First-principles data

bare Ru(0001), reaction Rh(acac)3 → C15H20O6Rh* + H* (by C-H scission; Rh(acac)3 = tris(acetylacetonato)rhodium) at a full inhibitor layer of (dimethylamino)trimethylsilane (bound by SiMe3(NMe2) → SiC5H14N* + ½ H2; 1.9 per nm²), less one molecule per cell,, 1.57 nm² cell by optB88-vdW//r²SCAN+rVV10 (remark: not checked against measurements) -> reaction energy from the separated reactants to the adsorbed products -1.99 eV
clean TiN(100), reaction [C2H6N]* + RuCpEt(CO)2 → [C2H6N]Ru(C5H5)Et(CO)* + CO (RuCpEt(CO)2 = dicarbonyl(cyclopentadienyl)(ethyl)ruthenium) at a full inhibitor layer of bis(dimethylamino)dimethylsilane (bound by SiMe2(NMe2)2 → SiC4H12N* + C2H6N*; 1.1 per nm²), 1.78 nm² supercell, gas pressure 10 Pa by transition-state theory on optB88-vdW//r²SCAN+rVV10 (remark: not checked against measurements; an unconfirmed saddle; its electronic state is in doubt; with estimated vibrations) -> log10 of the net rate per site in s⁻¹ at 150 °C, ignoring competing reactions -19.7, log10 of the net rate per site in s⁻¹ at 250 °C, ignoring competing reactions -16.4, log10 of the net rate per site in s⁻¹ at 350 °C, ignoring competing reactions -14.0
bare copper(111), reaction Ru(tmm)(CO)3 → Ru(CO)3* + tmm* (Ru(tmm)(CO)3 = tricarbonyl(trimethylenemethane)ruthenium) at a full inhibitor layer of benzenethiol (bound by PhSH → C6H5S* + ½ H2; 5.4 per nm²), less one molecule per cell,, 1.48 nm² supercell, gas pressure 10 Pa by transition-state theory on r²SCAN+rVV10 (remark: not checked against measurements; a lower path may exist; from a constrained structure, not a true saddle; includes a rearrangement of the surface; the inhibitors move aside, over an unknown barrier; the top may be a constrained point on the way into the layer; with estimated vibrations) -> log10 of the first-order pre-exponential factor for reaction of the adsorbed species in s⁻¹ at 250 °C 12.6, log10 of the forward rate constant from the adsorbed state (s⁻¹) at 250 °C -27.1, log10 of the reaction probability per surface collision at 250 °C -41.5
Si-OH/Ge-H-terminated Si0.5Ge0.5(100), every dimer having OH on its Si and H on its Ge, on alternate sides of the row, tetrakis(dimethylamido)hafnium adsorbed on a full inhibitor layer of (dimethylamino)trimethylsilane (bound by SiMe3(NMe2) + H* → SiC3H9* + C2H7N; 3.3 per nm²), less one molecule per cell,, 1.22 nm² supercell by transition-state theory on rev-vdW-DF2//r²SCAN+rVV10 (remark: not checked against measurements; one random arrangement of the alloy; with estimated vibrations) -> 150 °C rate constant for desorption as the intact molecule, as log10(k/s⁻¹) 12.8
amorphous HfO2 with 6.7 OH/nm², HfCl4 adsorbed on a full inhibitor layer of hexafluoroacetylacetone (enol) (bound by Hhfac + OH* → C5HO2F6* + H2O; 2.5 per nm²), less one molecule per cell,, 1.19 nm² supercell by optB88-vdW//r²SCAN+rVV10 (remark: not checked against measurements; includes a rearrangement of the surface; one patch of a glass that a learned potential made; the reference layer relaxed to a lower form) -> molecular adsorption energy (negative if bound) -1.42 eV
amorphous SiO2 with 4.1 OH/nm², reaction AlHMe2 → AlC2H6* + H* (AlHMe2 = hydridodimethylaluminium) at a full inhibitor layer of (dimethylamino)trimethylsilane (bound by SiMe3(NMe2) + H* → SiC3H9* + C2H7N; 2.8 per nm²), 1.45 nm² supercell, gas pressure 10 Pa by transition-state theory on r²SCAN+rVV10 (remark: not checked against measurements; one patch of a glass that a learned potential made; the slab has a lower form; with estimated vibrations) -> log10 of the net rate per site in s⁻¹ at 150 °C, ignoring competing reactions -2.7, log10 of the net rate per site in s⁻¹ at 250 °C, ignoring competing reactions -2.7, log10 of the net rate per site in s⁻¹ at 350 °C, ignoring competing reactions -2.6
hydroxylated wurtzite ZnO(0001), with 5.6 bridging OH per nm², reaction MoCl5 → MoCl3* + Cl* + Cl* (in which further bonds part too), 1.08 nm² cell, gas at 10 Pa by transition-state theory on HSE06-D3(BJ)//r²SCAN+rVV10 (remark: r2SCAN+rVV10 missed its lab check on sticking probabilities; a lower path may exist; includes a rearrangement of the surface; other bonds change too; the polar slab has an unscreened field) -> Arrhenius parameter E_a for the rate constant from the adsorbed state at 250 °C 0.57 eV, log10 of the forward rate constant from the adsorbed state (s⁻¹) at 250 °C 7.8
amorphous Ta2O5 with 4.7 OH per nm², carrying the product of O-H* + RuCp2 → O-Ru(C5H5)* + CpH, reaction Ru(C5H5)* + H2 → RuH(C5H5)* + H* (with that H on an atom that held the fragment), 1.27 nm² cell, gas at 10 Pa by transition-state theory on HSE06-D3(BJ)//r²SCAN+rVV10 (remark: not checked against measurements; a bond of the adsorbed molecule is much longer than in the gas; one patch of a glass that a learned potential made; the adsorbed and transition states count from slightly different forms of the surface; the slab has a lower form) -> Arrhenius parameter E_a for the rate constant from the adsorbed state at 250 °C 1.20 eV, log10 of the forward rate constant from the adsorbed state (s⁻¹) at 250 °C 1.4, log10 of the site-normalised forward rate (s⁻¹) at 250 °C, reverse step neglected -4.8
amorphous Al2O3 with 7.2 OH/nm², reaction C11H19O2* + H2 → Hthd + H* at a full inhibitor layer of 2,2,6,6-tetramethyl-3,5-heptanedione (enol) (bound by Hthd + OH* → C11H19O2* + H2O; 1.8 per nm²), 1.11 nm² supercell, gas pressure 10 Pa by transition-state theory on optB88-vdW//r²SCAN+rVV10 (remark: r2SCAN+rVV10 missed its lab check on layers' densities and losses; a higher saddle may lie on the way; crowded by its periodic images; one patch of a glass that a learned potential made; the slab has a lower form) -> log10 of the net rate per site in s⁻¹ at 150 °C, ignoring competing reactions -25.4, log10 of the net rate per site in s⁻¹ at 250 °C, ignoring competing reactions -18.9, log10 of the net rate per site in s⁻¹ at 350 °C, ignoring competing reactions -14.6, log10 of the net rate per site in s⁻¹ at 450 °C, ignoring competing reactions -11.6
amorphous WO3 with 4.1 OH per nm² (a model of tungsten's native oxide), carrying the product of O-H* + Ru(acac)3 → O-Ru(acac)2* + Hacac, H2 adsorbed, 1.46 nm² supercell by rev-vdW-DF2//r²SCAN+rVV10 (remark: not checked against measurements; one patch of a glass that a learned potential made; the precursor's own reaction is doubtful) -> molecular adsorption energy (negative if bound) -0.08 eV
bare molybdenum(110), MoF6 adsorbed on a full inhibitor layer of (dimethylamino)trimethylsilane (bound by SiMe3(NMe2) → SiC5H14N* + ½ H2; 2.0 per nm²), 1.54 nm² supercell, gas pressure 10 Pa by transition-state theory on optB88-vdW//r²SCAN+rVV10 (remark: not checked against measurements; with estimated vibrations) -> log10 of the equilibrium site occupancy (fraction of sites) by the intact molecule at 400 °C, neglecting reactions 0.0
Si(100)-(2×1), with one H on each dimer atom, carrying the product of Mo(PhEt)2 → Mo(PhEt)* + PhEt (with further changes of bonds), reaction MoH2(PhEt)* + H2 → MoH3(PhEt·H)*, 1.18 nm² cell by optB88-vdW//r²SCAN+rVV10 (remark: not checked against measurements; a lower path may exist; the precursor's own reaction is doubtful) -> activation barrier from the adsorbed state 1.65 eV, TS energy relative to separated reactants 1.56 eV